PBEsol gives a Ti atom occupying a Ga lattice site (Ti_Ga) in rhombohedral Ga3O7V (space group R3m) (substitution level 1/9) a total spin moment ms of the cell of 0.999 μB and a largest on-site spin moment of 0.690 μB.
optB88-vdW gives the orthorhombic CoFe5Pt4 (110) surface (space group Pmmm) (4.3 Å thick) an E_vac − EF of 4.78 eV.
HSE06 predicts that trigonal Bi2CaO6 (space group P-31m) has a computed smallest valence-to-conduction band gap at the same k-point of 3.082 eV and an orientationally averaged effective hole mass (harmonic average) of 3.862 m_e.
HSE06 predicts that the tetragonal Au3MgZr2 (101) surface (space group P4/mmm) (11.9 Å thick) (remark: doubtful: it includes the strain energy of another functional's geometry) has a surface formation energy of 1.57 J/m2.
HSE06 predicts that monoclinic Cr2MnO8Ti (space group Cm) has a formation enthalpy of -2.07 eV per atom.
r2SCAN predicts that trigonal F6HgLiRb (space group P312) (remark: doubtful: it includes the strain energy of another functional's geometry) has a formation enthalpy of -1.91 eV per atom.
MACE-MPA-0 (machine-learned potential) gives tetragonal C2MoSi (space group P-4m2) a bulk modulus B0 of 154 GPa.
PBEsol predicts that the tetragonal Ga2Sc2Zr (100) surface (space group P4/mbm) (11.4 Å thick) has a mean density of states in a window of roughly ±0.2 eV centred on EF of 1.191 states/eV per atom.
r2SCAN+D3(BJ)-ATM predicts that an In atom occupying a Ge lattice site (In_Ge) in orthorhombic Cu2GeS3 (space group Imm2) (substitution level 1/5) (remark: doubtful: it includes the strain energy of another functional's geometry) has a substitutional energy of -0.86 eV.
r2SCAN predicts that a neutral vacant O site (Va_O) in cubic Ba2O6WZn (space group Fm-3m) (pure-element reservoirs, 30-atom supercell) has a formation energy of 5.85 eV.
r2SCAN predicts that an Ag atom occupying an Au lattice site (Ag_Au) in A15 AuTa3 (space group Pm-3n) (substitution level 1/8) has a unit-cell edge length a of 5.211 Å, an average of the 12 shortest interatomic distances from the doping site of 2.906 Å and a relative change in volume per atom of 0.006 %.
MS1 predicts that the (100) surface of MoCoNi2Si5 (space group Imm2) (7.6 Å film) has a computed band gap of 0.00 eV.
LDA predicts that chalcostibite CuS2Sb has an orientationally averaged effective hole mass (harmonic average) of 3.126 m_e.
HSE06 predicts that an Ag atom occupying a Na lattice site (Ag_Na) in tetragonal KNaO5SmTa (space group P4/nmm) (substitution level 1/4) has a total spin moment ms of the cell of 20 μB and a largest on-site spin moment of 4.937 μB.
PBEsol gives the (100) surface of UBi2 (space group P4/nmm) (11.0 Å film) (remark: not the ground state) a mean density of states in a window of roughly ±0.2 eV centred on EF of 2.897 states/eV per atom, a spin polarization near the Fermi level of 82.03 % and a largest on-site spin moment of 2.257 μB.
r2SCAN+SOC predicts that orthorhombic B4Mo2Ti3W (space group Amm2) has a mean density of states in a window of roughly ±0.4 eV centred on EF of 0.349 states/eV per atom.